According to LDA, Cs2Li3I5 (C2/m) (remark: doubtful: it includes the strain energy of another functional's geometry) has an E_form of -1.8 eV per atom.

At the MS-B86bl level, VH4O2ICl (Cm, #8) (remark: not the ground state; doubtful: it relaxed to a cell whose proportions differ from the given one's by over 8%) shows an E_form of -0.9 eV per atom.

At the rVV10 level, ordered TaSe1.25S0.75 (Cm, #8) shows an E_form of -0.9 eV per atom.

According to r2SCAN, Ge3Si2C (P3m1, #156) (remark: doubtful: it includes the strain energy of another functional's geometry) has an E_form of 0.4 eV per atom.

According to SevenNet-0 (machine-learned potential), MgPbSnSe3 (P3m1, #156) has an E_form of -0.7 eV per atom.

According to HSE06, ordered Sn0.25Ge0.5Si0.25Se2 (P2, #3) has an E_form of -0.4 eV per atom.

According to PET-OMAD-S (machine-learned potential), PbGe4SeSTe3 (Cm, #8) has an E_form of -0.2 eV per atom.

According to RPA@r2SCAN, Ag2LiPO4 (I-4, #82) has an E_form of -1.7 eV per atom.

According to r2SCAN, Li2ReBr6 (P-31m, #162) (remark: not the ground state; doubtful: it includes the strain energy of another functional's geometry) has an E_form of -1.2 eV per atom.

According to r2SCAN, W3MoC4 (P-6m2) has an E_form of -0.2 eV per atom.

At the HSE06 level, LaGa3 (C2/m, #12) (remark: doubtful: it includes the strain energy of another functional's geometry) shows an E_form of -0.7 eV per atom.

At the PBEsol level, VMo2B2 (P4/mbm) shows an E_form of -0.6 eV per atom.

According to HSE06, Al3Ga2N3As2 (C2) has an E_form of -0.6 eV per atom.

According to PET-OMAD-S (machine-learned potential), CuIn3 (P21/m) (remark: doubtful) has an E_form of 0.0 eV per atom.

According to r2SCAN+rVV10, La3Fe2B2N3 (I4/mmm, #139) has an E_form of -1.1 eV per atom.

At the SCAN+rVV10 level, ordered BiI2.5Br0.5 (P1, #1) shows an E_form of -0.7 eV per atom.